First-principles data

r2SCAN gives Zn3Si2O7 [P21] a bulk modulus of 77 GPa.
r2SCAN+rVV10 predicts that Mg3Zr4N7 (magnesium zirconium nitride) [C2/m, monoclinic] has a bulk modulus of 215 GPa.
r2SCAN gives HgPdTe [Pnma] a bulk modulus of 26 GPa.
PBEsol predicts that HfTaHgC [R3m] has a bulk modulus of 170 GPa.
r2SCAN predicts that ScCs3Si2O6F2 [P-3m1, trigonal] has a bulk modulus of 63 GPa.
r2SCAN+rVV10 gives YZr3S6 (yttrium zirconium sulfide) [C2/m, monoclinic] a bulk modulus of 72 GPa.
r2SCAN gives ordered Zr0.75Ti0.25Te [P-6m2, hexagonal] a bulk modulus of 98 GPa.
r2SCAN gives Co2RhS4 (cobalt rhodium sulfide) [Imma, orthorhombic] a bulk modulus of 106 GPa.
r2SCAN+rVV10 gives CdGe2I6 [R-3, rhombohedral] a bulk modulus of 18 GPa.
r2SCAN gives Cu3NiPd2O6 (copper nickel palladium oxide) [Pmna, orthorhombic] a bulk modulus of 179 GPa.
r2SCAN gives ordered NaW0.5Mo0.5O3 [Fm-3m, cubic] a bulk modulus of 220 GPa.
PBEsol gives Ca3N (calcium nitride) [P-3m1, trigonal] a bulk modulus of 32 GPa.
r2SCAN predicts that pentacopper silicide [P-62m, hexagonal] has a bulk modulus of 167 GPa.
r2SCAN predicts that SmNiH3 (samarium nickel hydride) [Cmcm, orthorhombic] has a bulk modulus of 101 GPa.
r2SCAN gives Al2MgSiAs4 [Cmcm, orthorhombic] a bulk modulus of 64 GPa.
r2SCAN+rVV10 predicts that Cs2NaSn3Sb3 (cesium sodium tin antimonide) [P3m1, trigonal] has a bulk modulus of 26 GPa.